Computed values

[DFT (r2SCAN)] BaSrPb4 [P2/m]: ⟨dNN⟩ (Pb site, 3-fold coordination) = 3.094 Å